Simulation summary

Calculations on F on N's site next to F on N's site in wurtzite GaN [P63mc] (charge +1, spin 1/2, about C1 symmetry, nucleus: N with 4 Ga at 1.94 to 1.95 Å, 1.95 Å from the atom with the most spin) with r²SCAN on HSE06 geometries (remark: this charge is never the stable one; the sign means little, as η is near 1) yield an e²Qq/h (¹⁴N) of 0.25 MHz.
Calculations on CdTe (space group F-43m) doped with 2.3×10²⁰ cm⁻³ Na occupying 1.56% of the Cd sublattice (neutral dopant in a periodic supercell, lattice parameters fixed at undoped r2SCAN+rVV10 values, -43m site symmetry) with r2SCAN meta-GGA (remark: not checked against measurements) yield a ⟨d_NN⟩ around Na of 2.921 Å, a Na off-center displacement of 0.00 Å and a mean bond distance between the atom to be replaced and its first neighbours in the perfect host crystal of 2.822 Å.
With r2SCAN meta-GGA, we obtain for an O atom (bonded to 2 In and 2 Zn; 2.49 Å from the defect) at an O vacancy with one H 3.5 Å away (charge -1; as H on metal; the missing O was bonded to 3 In and 1 Zn; the metals nearest to the vacant site are In at 1.9 Å, In at 2.2 Å, In at 2.2 Å, In at 2.4 Å and Zn at 2.9 Å) in amorphous InGaZnO_x (In/Ga/Zn molar ratio 4/2/3) (remark: such values missed their lab check; a learned potential made the glass; it may ionize in a larger cell; metals trap two of the electrons, and in HSE06 such forms are almost never as stable as charge +1; the sign means little, as η is near 1) a nuclear quadrupole coupling constant C_Q of ¹⁷O of 2.88 MHz and an EFG asymmetry parameter η of 0.96.
With r2SCAN meta-GGA, we obtain for the V_N–B_N center in hexagonal boron nitride (+1 charge state, lattice parameters fixed at experimental values) (remark: leaves out electrons in basins with no nucleus) a QTAIM charge of a single B atom 0.8 Å away from the defect centre of 0.52 e, a QTAIM charge of a single B atom 1.2 Å away from the defect centre of 0.49 e, a QTAIM charge of a single B atom 2.0 Å away from the defect centre of 2.01 e, a QTAIM charge of a single B atom 2.1 Å away from the defect centre of 1.43 e, a QTAIM charge of a single N atom 2.2 Å away from the defect centre of -2.16 e and a QTAIM charge of a single N atom 2.3 Å away from the defect centre of -2.20 e.
With r²SCAN+rVV10 on rescaled r²SCAN geometries, we obtain for F_i in Nb2N (diniobium nitride) [P-31m] (additional low-energy F_i geometry, neighbours Nb ×6 and N ×2, nearest pristine-lattice Nb site at 2.17 Å) (remark: not checked against measurements) a ΔE without ZPE vs. the lowest-energy r2SCAN site (F next to 4 Nb and 3 N) of 0.21 eV.
Calculations on the Sn_In–C_O center in bixbyite indium oxide (charge 0, C1 symmetry, atom: the defect's C, with 1 Sn and 3 In as neighbours) with r2SCAN meta-GGA yield a highest single-atom vibrational wavenumber with all other atoms frozen of 713 cm⁻¹, a single-atom vibrational frequency along the axis of intermediate stiffness with all other atoms frozen of 573 cm⁻¹ and a ν̃_E (softest axis, all other atoms fixed) of 430 cm⁻¹.
Calculations on the reaction AlCpCl* → AlCl* + (Cp)* on Al/Co-terminated CoAl(110) with harmonic transition-state theory on r²SCAN+rVV10//rev-vdW-DF2 (remark: the same calculation in rev-vdW-DF2 missed its lab check on barriers; an adsorbate's ring lies on the surface, and has nearly left its metal; the slab's lower magnetic state isn't used) yield a log10 of the rate constant of the forward reaction in s⁻¹ at 200 °C of 7.1, a log10 of the rate constant of the forward reaction in s⁻¹ at 300 °C of 8.2 and a log10 of the rate constant of the forward reaction in s⁻¹ at 400 °C of 9.0.
With LAK on r²SCAN geometries, we obtain for a Ga atom (bonded to 4 O; 3.78 Å from the defect) at interstitial H (charge -1; as H on metal; nearest metals Ga at 1.7 Å, Ga at 1.8 Å, Zn at 2.7 Å, Zn at 3.0 Å and Ga at 3.1 Å) in amorphous oxide of Ga and Zn in the atomic ratio 2:1 (remark: such values missed their lab check; a learned potential made the glass; usually not the lowest form at this charge) a ⁷¹Ga quadrupolar coupling constant C_Q of -16.1 MHz.
Calculations on vacancy-compensated Gd-doped HfO2 in the antipolar Pbca structure, 12.5% Gd on cation sites, 3.12% V_O on O sites (coherent with the (111) plane of the polar phase at -2% biaxial strain, in its own most stable orientation, one SQS supercell (Hf28Gd4O62)) with GGA-PBEsol (remark: not checked against measurements) yield a minimum pseudocubic lattice parameter of 5.045 Å, a pseudocubic lattice parameter b_pc, with a_pc ≤ b_pc ≤ c_pc of 5.090 Å and a longest pseudocubic axis of 5.185 Å.
Calculations on a single Pt adatom on clean ZrN(100) with rev-vdW-DF2 (remark: the same calculation in r2SCAN+rVV10 missed its lab check on metal adatoms; the program warned about an electronic state) yield an adatom binding energy relative to the free atom (negative = bound) of -5.077 eV.
With HSE06 hybrid DFT, we obtain for Na_Zn in ordered Mg0.5Zn0.5O [Pmc2_1] (atomically ordered alloy) a Na–O nearest-neighbour bond length for charge +1 of 2.10 Å, a Na dopant offset from the lattice site at q = +1 of 0.40 Å, a Na–O nearest-neighbour bond length for charge 0 of 2.14 Å, a Na dopant offset from the lattice site at q = 0 of 0.09 Å, a Na–O nearest-neighbour bond length for charge -1 of 2.18 Å and a Na dopant offset from the lattice site at q = -1 of 0.03 Å.
With DLPNO-CCSD(T)/CBS//B3LYP-D4 plus ωB97M-V/SMD solvation, we obtain for the reaction H2O2 + TiF3(OSi(OH)3) → TiF3(OOH) + Si(OH)4 in aqueous solution (un-ionized molecules at 1 M in pure water, without explicit solvation) (remark: checked against only a few measurements) a Gibbs free energy of reaction at 25 °C of -3.2 kJ mol⁻¹.
Calculations on a shorted FeCAP made of (001)-oriented Pca21 Hf0.5Zr0.5O2 and (111)-oriented, titanium-terminated TiN electrodes (8 cation planes thick, ordered alloy, rock-salt TiN strained to fit the film, abrupt single-domain model, polarization counted from cubic fluorite, with 1/6 O added for each outermost cation at its top interface, at the top electrode) with spin-polarized r²SCAN+rVV10 on geometries relaxed without spin (remark: the same calculation in r2SCAN+rVV10 missed its lab check; sensitive to spin; includes any change in the interface's bonding) yield a change in electron Schottky barrier height on polarization reversal (P away from minus toward the electrode) of 0.09 eV.
Calculations on a Zn atom (bonded to 4 O and 1 H; to 6 O without the defect; 1.92 Å from the defect) at an O vacancy holding one H (charge -1; as H on metal; the missing O was bonded to 1 In and 3 Zn; nearest metals Zn at 1.7 Å, Zn at 1.9 Å, In at 2.0 Å, Zn at 2.1 Å and Zn at 3.3 Å) in amorphous In-Ga-Zn oxide (In:Ga:Zn = 3:1:2) with HSE06 on r²SCAN geometries (remark: such values missed their lab check; a learned potential made the glass; it may ionize in a larger cell; metals trap two of the electrons, and in HSE06 such forms are almost never as stable as charge +1) yield a ⁶⁷Zn C_Q of 24.2 MHz.
With rev-vdW-DF2, we obtain for SiH2I on the Co/Si-terminated (100) surface of CoSi at an initial I coverage of 5.1 atoms nm⁻² (1.17 nm² surface supercell) (remark: the search may have missed a lower arrangement of the layer) a shortest interfacial Si–Co bond, adsorbate Si to surface Co of 2.25 Å, a shortest bond from adsorbate Si to surface Si of 2.75 Å, a shortest interfacial H–Co bond, adsorbate H to surface Co of 1.55 Å, a longest silicon-hydrogen bond length in the adsorbate of 1.77 Å and a Si–I bond length in the adsorbate of 2.52 Å.
With r2SCAN meta-GGA, we obtain for a Zn atom (bonded to 3 O; to 4 O without the defect; 1.63 Å from the defect) at an O vacancy with one H 3.9 Å away (charge -1; as H on metal; the missing O was bonded to 4 Zn; the metals nearest to the vacant site are Zn at 1.6 Å, Zn at 1.8 Å, Zn at 1.9 Å, Zn at 2.1 Å and Zn at 2.9 Å) in amorphous oxide of Ga and Zn in the atomic ratio 1:2 (remark: not checked against measurements; a learned potential made the glass; it may ionize in a larger cell; metals trap two of the electrons, and in HSE06 such forms are almost never as stable as charge +1; without the cell's charged background, about 0.2 eV higher per unit of positive charge; with the core hole its sign may differ) a ΔE_B(Zn 1s, initial state) with respect to the pristine-film Zn average of 0.32 eV and an initial-state contribution to the Zn 1s binding energy shift, referenced to the same atom with no defect present of 0.46 eV.
Calculations on the band of the O-H stretch of hydrogen-bonded OH bonded to Si (one mode per cell) at the reacting site before the step O-HfCl3* + MeNH2 → O-HfCl2(NHMe)* + HCl (earlier: HfCl4 binds at O-H and loses Cl as HCl) on α-cristobalite SiO2(101) with 4.9 single silanols per nm² (1.6 nm² cell) with r²SCAN+rVV10 (remark: such values missed their lab check in r2SCAN+rVV10; rough for a hydrogen-bonded group) yield an anharmonic wavenumber ν̃_anh (Morse approximation) of 3417 cm⁻¹.
With r2SCAN meta-GGA, we obtain for the Si_Zr–N_O center in monoclinic zirconia [P2_1/c] (charge +2, at a 3-fold site of O, C1 symmetry, local vibrational mode: the only one, mainly a stretch of O-N) (remark: its lab check passed, but had no case like this) a harmonic ¹⁴N → ¹⁵N isotope shift for the defect N atom of -17.6 cm⁻¹ and a change in harmonic vibrational frequency on ¹⁸O labelling of one ¹⁶O lying 1.37 Å from the N of the defect of -28.5 cm⁻¹.
Calculations on a Ga atom (bonded to 4 O; 3.47 Å from the defect) at interstitial H (charge -1; as H on metal; nearest metals Zn at 1.7 Å, In at 1.9 Å, Zn at 2.9 Å, Zn at 3.4 Å and Ga at 3.5 Å) in amorphous InGaZnO_x (In/Ga/Zn molar ratio 2/1/3) with r2SCAN meta-GGA (remark: such values missed their lab check; a learned potential made the glass; usually not the lowest form at this charge; includes a lasting rearrangement of the glass) yield a ⁷¹Ga quadrupolar coupling constant C_Q of -8.6 MHz and an EFG asymmetry parameter η of 0.63.
Calculations on Al on Si's site near the interface of SiO2 on the polar faces of Al0.25Ga0.75N (5.7 Å into the amorphous SiO2 from interface 2, the N face, (000-1), of Al0.25Ga0.75N against SiO2, at a site bonded to 4 O) with HISS (remark: one site in one model; shallow levels aren't counted; includes a wider rearrangement of the stack) yield a stable charge state q at E_F = E_V (Al0.25Ga0.75N) of 2 e and a stable charge state at the CBM of Al0.25Ga0.75N of -1 e.
Calculations on I trapped at a vacancy of Ni in NiAl [Pm-3m] (I next to 8 Al and 6 Ni, including the vacancy's formation, I taken from I2 gas, removed Ni referred to the pure element) with r²SCAN+rVV10 on rescaled r²SCAN geometries (remark: not checked against measurements) yield an energy of solution ΔE_sol (ZPE not included) of 6.63 eV and a heat of solution with the ZPE correction calculated in r2SCAN of 6.65 eV.
Calculations on a C atom (bonded to 2 H and C, and to Al of the surface) of intact adsorbed AlEt3 on pristine AlN(10-10) (coverage = 1.08/nm2) with r²SCAN on r²SCAN+rVV10 geometries (remark: partly dissociated, with a bond stretched by over 18%; at best metastable, as a reacted form is lower) yield an initial-state Bader charge of C (no core hole) of -0.76 e, a Q_Bader of C (final state, incl. core-hole charge) of -1.37 e and a Bader electrons gained by the adsorbate upon core-hole creation (overestimates the charge transfer) of 0.17.
With optB88-vdW//rev-vdW-DF2, we obtain for CH3NCCH* → CH2NCCH* + H* on θ-CuAl2(101) (Al/Cu-terminated) (remark: not checked against measurements) a reaction energy at infinite separation of the adsorbed species of 0.60 eV.
With r²SCAN+rVV10, we obtain for a 3-atom Zn cluster on bare rutile TiO2(110) (lowest flat-lying form) (remark: depends on the slab's thickness; the flat form isn't level) a minimum intra-cluster Zn-Zn bond length of 2.37 Å, a shortest interatomic distance to O in the surface of 2.04 Å, a sum of the Bader charges of the cluster atoms of 1.48 e, a cluster net spin magnetic moment from Hirshfeld analysis of 0.0 Bohr magnetons and an energy to detach the cluster from the support with its shape held frozen (positive if bound) of 3.51 eV.